DFT results

LDA on rescaled PBEsol geometries predicts that the (2 1 -1) surface of MoSi2 (C11b structure, unreconstructed, vicinal to (110), second lowest-energy edge termination in PBEsol at midway chemical potentials, whose least coordinated atom is Si with 5 neighbours, with 1 more Si atom per period than the crystal and its terraces would have) (remark: not checked against measurements) has an electron work function of 5.18 eV.
LAK on r2SCAN geometries predicts that an O atom (bonded to 3 In; 2.72 Å from the defect) at interstitial H (charge +1; as a hydroxyl; nearest metals Ga at 2.4 Å, In at 2.7 Å, Ga at 3.0 Å, Ga at 3.0 Å and In at 3.1 Å) in amorphous In-Ga oxide (In:Ga = 1:1) (remark: such values missed their lab check; a learned potential made the glass) has a ¹⁷O QCC (C_Q) of 2.86 MHz.
HSE06//r2SCAN+rVV10 gives initially bare amorphous InGaZnO4, after replacing 3.4 O per nm² by 2 F each (1.16 nm² cell) (remark: a rebuilt layer, which a real surface needn't reach; one patch of a glass that a learned potential made) a VBM of the upper half of the slab vs. vacuum of -8.69 eV and a lowest empty level of the top half of the slab, measured from vacuum of -4.50 eV.
RPBE at r2SCAN's lattice predicts that N at an interstitial site in bixbyite diindium trioxide in Ia-3 (charge 0, C1 symmetry, local vibrational mode: the highest of 3, mainly a stretch of O-N) (remark: its lab check passed, but had no case like this) has a wave number within the harmonic approximation of 1130 cm-1.
detailed balance with unit sticking on r2SCAN+rVV10//rev-vdW-DF2 predicts that CH3CH2CH3 adsorption on Ni-terminated δ-Ni2Si(100), axes ordered b < a < c (remark: the same calculation in rev-vdW-DF2 missed its lab check on binding energies) has a log10 of the thermal desorption rate constant k_des in s⁻¹ at 200 °C of 8.8, a log10 of the thermal desorption rate constant k_des in s⁻¹ at 300 °C of 10.0 and a log10 of the thermal desorption rate constant k_des in s⁻¹ at 400 °C of 10.8.
RPBE predicts that aluminium in Fm-3m (uniaxial strain εzz, z ⊥ (110), εxx = εyy = εxy = 0) has a true stress at 1.2% elongation of 1.29 GPa, a true stress at 3% elongation of 2.94 GPa, a true stress at 6% elongation of 5.09 GPa, a true stress at 9% elongation of 6.57 GPa, a true stress at 12% elongation of 7.63 GPa and a true stress at 15% elongation of 8.37 GPa.
LAK on r2SCAN geometries gives the 96 O atoms in amorphous In-Ga-Zn oxide (In:Ga:Zn = 3:1:2) (defect-free, quenched sample 5) (remark: such values missed their lab check; a learned potential made the glass) a mean abs(C_Q) of O-17 over all sites of 3.26 MHz, a mean oxygen-17 quadrupolar coupling magnitude C_Q for the 45 atoms with 3 metal nearest neighbours of 4.36 MHz and a mean oxygen-17 quadrupolar coupling magnitude C_Q for the 51 atoms with 4 metal nearest neighbours of 2.28 MHz.
DD-r2SCAN gives substitutional Re in diamond cubic elemental silicon in Fd-3m (total spin moment of 1 μB in the 0 charge state and 0 μB in the -1 charge state) an offset ΔQ of the potential energy curve minima for charge states 0 and -1 of 0.57 amu^½ Å and a maximum displacement of any atom between the q = 0 and q = -1 geometries of 0.03 Å.